Formula  Symmetry  Case  Functional  Remark  top zone-centre optical mode [cm^-1]
tetragonal Ba2FeNbO6  No. 123  relaxed from P4/mmm  MACE-MPA-0 (machine-learned potential)  without LO-TO splitting  637
tetragonal RhTi4Al5  No. 123  -  BEEF-vdW  without LO-TO splitting  345
Au3BrI2  Imm2  -  GGA-PBEsol  without LO-TO splitting  210
Ga2Al2NSb3  C2  -  GGA-PBEsol  without LO-TO splitting  625
monoclinic CoPdNi4  No. 6  -  EAM (force field)  without LO-TO splitting  299
orthorhombic SnZrO3  No. 38  -  r²SCAN  without LO-TO splitting  580
monoclinic MgGeIn2Sb2O8  No. 8  -  SevenNet-0 (machine-learned potential)  doubtful: it relaxed to a cell whose proportions differ from the given one's by over 8%; without LO-TO splitting  615
alpha-KrF2  No. 139  at 4 GPa  rVV10  without LO-TO splitting  474
rhombohedral Zr4WN5  No. 166  -  MACE-MPA-0 (machine-learned potential)  without LO-TO splitting  458
orthorhombic C6H3I3  No. 19  at 3 GPa  rVV10  without LO-TO splitting  3113
tetragonal Ag5FI4  No. 139  -  PET-MAD-S 1.6+D3(BJ) (machine-learned potential)  without LO-TO splitting  199
RaAs2O6  P-31m  -  GGA-PBEsol  without LO-TO splitting  714
ZnSnS  P21/m  -  GGA-PBEsol  without LO-TO splitting  265
monoclinic Tl2AlF6  No. 12  -  GGA-PBEsol  without LO-TO splitting  551
infinite-layer nickelate GdNiO2  -  -  GGA-PBEsol  without LO-TO splitting  612
AuTaF6  P42/mcm  -  GGA-PBEsol  without LO-TO splitting  673
rhombohedral CdTiCl6  No. 148  -  PET-OMat-S (machine-learned potential)  without LO-TO splitting  324
trigonal Be3Zn3Se5Te  No. 156  -  GGA-PBEsol  without LO-TO splitting  538
rhombohedral HgInPTe  No. 160  -  PET-OMat-S (machine-learned potential)  without LO-TO splitting  275
monoclinic Pb2HgSTeSe  No. 8  -  r²SCAN  without LO-TO splitting  205
Lu2CN2O2  P-3m1  -  r²SCAN  without LO-TO splitting  2143
MgCdZn4O6  P3m1  -  SevenNet-l3i5 (machine-learned potential)  without LO-TO splitting  579
cubic SrTiIrAl  No. 216  -  GGA-PBEsol  without LO-TO splitting  277
tetragonal Sc4LiAg3  No. 123  -  GGA-PBEsol  without LO-TO splitting  370